tetragonal SrLi<sub>2</sub>GeSe<sub>4</sub> [I-42m] / LDA / conduction-band effective mass: 0.34 m_0
ZrSnS2Se2 [Cm] / r2SCAN (remark: doubtful: the gap is so narrow that the bands may be inverted) / conduction-band effective mass: 0.46 m_0
monoclinic Al<sub>5</sub>GaP<sub>4</sub>As<sub>2</sub> [Cm] / r2SCAN (remark: doubtful) / conduction-band effective mass: 0.42 m_0
rhombohedral Ag<sub>3</sub>TeS<sub>3</sub>F [R3m] / r2SCAN (remark: doubtful) / conduction-band effective mass: 0.72 m_0
GeH3Cl [Cmc21], at 2 GPa / rVV10 / conduction-band effective mass: 0.46 m_0
monoclinic PtSn<sub>3</sub>S<sub>2</sub>Se<sub>6</sub> [P2/m] / r2SCAN+D3(BJ) / conduction-band effective mass: 0.46 m_0
tetragonal Ca<sub>2</sub>Sr<sub>2</sub>Sb<sub>2</sub>Se [I4/mmm] / PBEsol / conduction-band effective mass: 0.26 m_0
CdP2 [Pna21], at 1 GPa / TASK / conduction-band effective mass: 0.55 m_0